Computed values

formula; symmetry; functional; remark; energy of mixing from Cs3Bi3Te2SSe3 and Rb3Bi3Te2SSe3 in the Cm structure [meV/atom]
Cs2RbBi3Te2SSe3; No. 1; WC; doubtful: it includes the strain energy of another functional's geometry; -0.922